Calculated properties

an isolated pair of neutral V and Ge atoms, lowest electronic state found, head-on collision, by centre-of-mass energy
functional: scalar-relativistic Hartree-Fock
remark: not checked against measurements
distance of closest approach at 1000 eV: 0.533 angstrom
distance of closest approach at 3000 eV: 0.3743 angstrom

single gas-phase pair of neutral Ca and Te atoms, energies in the center-of-mass system, collision at zero impact parameter, lowest state found
functional: scalar-relativistic MP2
remark: not checked against measurements
distance of closest approach at 1 eV: 2.071 angstrom
distance of closest approach at 3 eV: 1.969 angstrom
distance of closest approach at 10 eV: 1.757 angstrom
distance of closest approach at 30 eV: 1.474 angstrom
distance of closest approach at 100 eV: 1.157 angstrom
distance of closest approach at 300 eV: 0.865 angstrom

single gas-phase pair of neutral Fe and Sn atoms, energies in the center-of-mass system, collision at zero impact parameter, lowest state found
functional: scalar-relativistic Hartree-Fock
remark: not checked against measurements
distance of closest approach at 1 eV: 2.149 angstrom
distance of closest approach at 3 eV: 1.975 angstrom
distance of closest approach at 10 eV: 1.700 angstrom
distance of closest approach at 30 eV: 1.415 angstrom
distance of closest approach at 100 eV: 1.121 angstrom
distance of closest approach at 300 eV: 0.857 angstrom

an isolated pair of neutral Cr and Pd atoms, lowest electronic state found, head-on collision, by centre-of-mass energy
functional: scalar-relativistic MP2
remark: not checked against measurements; less sure, as one determinant describes the pair poorly
distance of closest approach at 1 eV: 1.832 angstrom
distance of closest approach at 3 eV: 1.700 angstrom
distance of closest approach at 10 eV: 1.482 angstrom

single gas-phase pair of neutral N and Ag atoms, energies in the center-of-mass system, collision at zero impact parameter, lowest state found
functional: scalar-relativistic Hartree-Fock
remark: not checked against measurements
distance of closest approach at 1 eV: 1.914 angstrom
distance of closest approach at 3 eV: 1.655 angstrom
distance of closest approach at 10 eV: 1.371 angstrom
distance of closest approach at 30 eV: 1.104 angstrom
distance of closest approach at 100 eV: 0.840 angstrom
distance of closest approach at 300 eV: 0.638 angstrom

single gas-phase pair of neutral Mn and Tl atoms, energies in the center-of-mass system, collision at zero impact parameter, lowest state found
functional: scalar-relativistic Hartree-Fock
remark: not checked against measurements; lacks spin-orbit coupling, which matters here
distance of closest approach at 1 eV: 2.411 angstrom
distance of closest approach at 3 eV: 2.111 angstrom
distance of closest approach at 10 eV: 1.774 angstrom
distance of closest approach at 30 eV: 1.478 angstrom
distance of closest approach at 100 eV: 1.163 angstrom

single gas-phase pair of neutral Be and Hg atoms, energies in the center-of-mass system, collision at zero impact parameter, lowest state found
functional: scalar-relativistic r2SCAN
remark: not checked against measurements
distance of closest approach at 1 eV: 1.925 angstrom
distance of closest approach at 3 eV: 1.689 angstrom
distance of closest approach at 10 eV: 1.385 angstrom
distance of closest approach at 30 eV: 1.108 angstrom
distance of closest approach at 100 eV: 0.835 angstrom
distance of closest approach at 300 eV: 0.606 angstrom

an isolated pair of neutral Ba and Os atoms, lowest electronic state found, head-on collision, by centre-of-mass energy
functional: scalar-relativistic ωB97M-V
remark: not checked against measurements; lacks spin-orbit coupling, which matters here
distance of closest approach at 1 eV: 1.946 angstrom
distance of closest approach at 3 eV: 1.857 angstrom
distance of closest approach at 10 eV: 1.694 angstrom
distance of closest approach at 30 eV: 1.500 angstrom
distance of closest approach at 100 eV: 1.253 angstrom

an isolated pair of neutral Ru and Cd atoms, lowest electronic state found, head-on collision, by centre-of-mass energy
functional: scalar-relativistic CCSD(T)
remark: not checked against measurements
distance of closest approach at 1000 eV: 0.700 angstrom
distance of closest approach at 3000 eV: 0.502 angstrom

single gas-phase pair of neutral In and Sb atoms, energies in the center-of-mass system, collision at zero impact parameter, lowest state found
functional: scalar-relativistic r2SCAN
remark: not checked against measurements
distance of closest approach at 1000 eV: 0.728 angstrom
distance of closest approach at 3000 eV: 0.526 angstrom

single gas-phase pair of neutral Cu and W atoms, energies in the center-of-mass system, collision at zero impact parameter, lowest state found
functional: scalar-relativistic CCSD(T)
remark: not checked against measurements; lacks spin-orbit coupling, which matters here
distance of closest approach at 10 eV: 1.544 angstrom
distance of closest approach at 30 eV: 1.323 angstrom

single gas-phase pair of neutral Cd and In atoms, energies in the center-of-mass system, collision at zero impact parameter, lowest state found
functional: scalar-relativistic MP2
remark: not checked against measurements
distance of closest approach at 1 eV: 2.255 angstrom
distance of closest approach at 3 eV: 2.047 angstrom
distance of closest approach at 10 eV: 1.776 angstrom
distance of closest approach at 30 eV: 1.516 angstrom
distance of closest approach at 100 eV: 1.235 angstrom
distance of closest approach at 300 eV: 0.977 angstrom